compound	symmetry	theory	result
Cs3GdV2O8	P-3m1	r2SCAN	other spins edge below the valence band top 0.06 eV; other spins edge above the conduction band bottom 0.11 eV
TaVCrRu	F-43m	r2SCAN	electrons per atom (filled shells, Ta 5d) 3.9; band centre from the Fermi level (filled shells, Ta 5d) -3.11 eV; electrons per atom (filled shells, V 3d) 3.8; band centre from the Fermi level (filled shells, V 3d) -2.34 eV; electrons per atom (filled shells, Cr 3d) 5.3; band centre from the Fermi level (filled shells, Cr 3d) -1.77 eV
KRuIO6	P312	r2SCAN	electrons per atom (filled shells, O 2p) 4.8; band centre from the valence band top (filled shells, O 2p) -4.12 eV
Li4Fe3Cr3Sn2O16	P1	r2SCAN+U	energy of formation -2.03 eV/atom